DFT results

The etch step F2(g) → F (on a further H) + F (on a further Si), with the surface's Si-H parted, which frees HF (the first reaction of F2 near the Si-H end group's bond of (*Si)(*SiH)2SiH) on H/Si(110) at a coverage of one H on every top-layer Si atom (lateral cell size: 1.25 nm²) was studied in HSE06-D3(BJ)//r2SCAN+rVV10 (remark: not checked against measurements), where its ΔE (separated reactants → product) equals -6.91 eV. Within rev-vdW-DF2, the reaction CN* → C* + N* on Al/Cu-terminated η2-CuAl(001) (axes b < c < a) (remark: not checked against measurements) is found to have a reaction energy at infinite separation of the adsorbed species of 0.90 eV.